compound, system, functional, remark, result
Br2-induced oxidation in water of the Al–P linkage in an Al(OH)2(H2O)–PH2 cluster representing AlP, "3 additional explicit water molecules, 1 M etchant, stepwise oxidation", r2SCAN-D4/SMD//B3LYP-D4, "this method missed its lab check; the change with temperature is unreliable; rough, as its top isn't a saddle; the metal has fewer neighbors than in many solids, so may react far more easily than its film; the metal may hold too few waters; ωB97M-V's barriers on metals are below measured ones", "log10 of the Eyring rate per bond in s⁻¹ (80 °C, 1 mol/L of etchant) 11.7"
"aqueous Ge(SiH3)3-SiH3 + HF + H3O⁺ reaction (Ge–Si cleavage, SiGe cluster model)", "3 additional explicit water molecules, 1 M preassociated etchant, direct pathway without adduct formation", LC-ωPBE-D3(BJ)/SMD//B3LYP-D4, this method missed its lab check; the change with temperature is unreliable; a lower path may exist; ωB97M-V's barriers for Ge and SiGe are far above those from measured etch rates, "log10 of the Eyring rate per bond in s⁻¹ (80 °C, 1 mol/L of preassociated etchant) -18.8"
the aqueous cleavage of the Si-N bond of Si(NH2)2(OH)-NH2 (a cluster model of silicon nitride) by two HF, "3 further explicit waters, etchant at 1 mol/L, its parts already together, associative path", PBE0-D3(BJ)/SMD//B3LYP-D4, this method missed its lab check; the change with temperature is unreliable; ωB97M-V's Si-N barriers are far below those from measured etch rates, "log10 of the Eyring rate per bond in s⁻¹ (80 °C, 1 mol/L of preassociated etchant) 6.0"
reaction in water in which HO2⁻ retains its O–O bond while cleaving the Ti–O bond of a Ti(OH)3-OTi(OH)3 cluster used to model TiO2, "explicit solvation by 3 further H2O, 1 mol dm⁻³ etchant, mechanism in which the metal first coordinates the new ligand", r2SCAN-D4/SMD//B3LYP-D4, "this method missed its lab check; the change with temperature is unreliable; the metal has fewer neighbors than in many solids, so may react far more easily than its film; the metal may hold too few waters; ωB97M-V's barriers on metals are below measured ones; forms with a further bridge, which can be much lower, were left out", "log10 of the Eyring rate per bond in s⁻¹ (80 °C, 1 mol/L of etchant) 6.4"
Si-C bond cleavage of the Si(OH)3-CH2F cluster by the HF2⁻ anion in aqueous solution (pristine or plasma-exposed low-k film model), "associative pathway, 3 additional explicit waters, etchant concentration 1 mol/L", r2SCAN-D4/SMD//B3LYP-D4, "this method missed its lab check; the change with temperature is unreliable; B3LYP-D4 and ωB97M-V disagree, so the saddle may be misplaced", "log10 of the Eyring rate per bond in s⁻¹ (80 °C, 1 mol/L of etchant) -6.2"
aqueous reaction in which H2O2 combined with HF oxidizes the silicon–silicon bond of SiH(OH)2-SiH3 (a molecular model of silicon), "nonconcerted oxidation, 3 additional explicit H₂O, 1 M preformed etchant complex", DLPNO-CCSD(T)/CBS//B3LYP-D4 plus ωB97M-V/SMD solvation, this method missed its lab check; the change with temperature is unreliable, "log10 of the Eyring rate per bond in s⁻¹ (80 °C, 1 mol/L of preassociated etchant) -1.9"
"aqueous InCl2(H2O)-NHIn(OH)2(H2O) + HF + H3O⁺ reaction (In–N cleavage, InN cluster model)", "3 extra explicit H2O, [preassociated etchant] = 1 M, via initial coordination of the entering group to the metal", LC-ωPBE-D3(BJ)/SMD//B3LYP-D4, "this method missed its lab check; the change with temperature is unreliable; the metal has fewer neighbors than in many solids, so may react far more easily than its film; the metal may hold too few waters; ωB97M-V's barriers on metals are below measured ones; forms with a further bridge, which can be much lower, were left out", "log10 of the Eyring rate per bond in s⁻¹ (80 °C, 1 mol/L of preassociated etchant) 2.8"
the aqueous oxidation of the Ge-Si bond of GeH(SiH3)2-SiH3 (a cluster model of SiGe) by peracetic acid, "3 further explicit waters, etchant at 1 mol/L, one-step oxidation", PBE0-D3(BJ)/SMD//B3LYP-D4, this method missed its lab check; the change with temperature is unreliable; ωB97M-V's barriers for Ge and SiGe are far above those from measured etch rates, "log10 of the Eyring rate per bond in s⁻¹ (80 °C, 1 mol/L of etchant) -2.4"